1. Na₂TaNbO₆ (R3), +2% biaxial strain in the (0001) plane: DFT-r2SCAN (remark: doubtful) shortest distance from Na to its first shell of neighbours 2.473 Å, longest distance from Na to its first shell of neighbours 2.601 Å
2. Na₂H₃CO₄F (P2₁/m): DFT-r2SCAN shortest distance from Na to its first shell of neighbours 2.326 Å, longest distance from Na to its first shell of neighbours 2.478 Å
3. KNaH₂Te₂ (Pm): DFT-PBE shortest distance from Na to its first shell of neighbours 3.216 Å, longest distance from Na to its first shell of neighbours 3.877 Å
4. KNaPt₄Se₃S₃ (Cm): DFT-PBE shortest distance from Na to its first shell of neighbours 3.049 Å, longest distance from Na to its first shell of neighbours 3.146 Å
5. Na₄ZrCO₆ (C2): DFT-PBE shortest distance from Na to its first shell of neighbours 2.222 Å, longest distance from Na to its first shell of neighbours 2.545 Å
6. K₃Na₃Cu₆As₄ (Cm): DFT-PBEsol shortest distance from Na to its first shell of neighbours 3.098 Å, longest distance from Na to its first shell of neighbours 3.898 Å
7. alpha-sodium vanadium trioxide (C2/c): DFT-PBE shortest distance from Na to its first shell of neighbours 2.375 Å, longest distance from Na to its first shell of neighbours 2.691 Å